Computed values

Crystal & Space group & Case & Method & Remark & Result \\
\hline
C3H6Cl6Si3 & P-1 & under an applied pressure of 1 GPa & rVV10 & - & hole mass (harmonic mean over directions) 2.655 m_e \\
CaF2 (calcium difluoride) & Fm-3m & +1.5% biaxial strain parallel to (110) & SCAN+rVV10 & - & hole mass (harmonic mean over directions) 1.981 m_e; energy relative to the unstrained cell 3.398 meV/atom; mean in-plane stress, positive in tension 2.384 GPa \\
C16H11N3 & P-1 & under an applied pressure of 4 GPa & SCC-DFTB+LJ (tight binding) & doubtful & hole mass (harmonic mean over directions) 7.154 m_e \\
LiAgIn2Se4 & I-4 & +2% equibiaxial strain in (100), other strain components zero & GLLB-SC & - & hole mass (harmonic mean over directions) 0.434 m_e \\
Mg4ScAlO7 & P63/mmc & - & r2SCAN meta-GGA & - & hole mass (harmonic mean over directions) 1.367 m_e \\
BaYCuS2Te & Cmcm & with the lattice vectors of BaLaCuS2Te & DFT (PBEsol) & doubtful & hole mass (harmonic mean over directions) 0.448 m_e \\
Tl2SnF2Cl4 & C2/m & -1% biaxial strain parallel to (001) & r2SCAN+rVV10 & - & hole mass (harmonic mean over directions) 0.760 m_e; energy relative to the unstrained cell 0.564 meV/atom; mean in-plane stress, positive in tension -0.250 GPa \\
N & P-1 & -1.5% uniaxial strain along [010] & GAM & doubtful & hole mass (harmonic mean over directions) 5.133 m_e \\
CsTiSe2 & C2/c & -1% biaxial strain parallel to (100) & HSE06 hybrid DFT & doubtful & hole mass (harmonic mean over directions) 4.025 m_e \\
C3H3IN2O3 & P21/m & - & rVV10 & doubtful & hole mass (harmonic mean over directions) 2.031 m_e \\
GeS2 & P41212 & - & r2SCAN meta-GGA & - & hole mass (harmonic mean over directions) 0.859 m_e \\
C20H19NO4 & P-1 & -3.6% equibiaxial strain in (010), other strain components zero & HSE06+D3(BJ) & doubtful & hole mass (harmonic mean over directions) 3.242 m_e \\
TlGaCl6 & C2 & - & DFT (PBEsol) & doubtful & hole mass (harmonic mean over directions) 2.505 m_e \\
KF5 & I41/amd & - & HLE17 & doubtful & hole mass (harmonic mean over directions) 0.592 m_e \\
Mn2SiSe4 & I-42m & - & DFT (PBEsol) & doubtful & hole mass (harmonic mean over directions) 1.814 m_e \\
LaYO2Te & I4mm & - & r2SCAN+rVV10 & - & hole mass (harmonic mean over directions) 0.489 m_e \\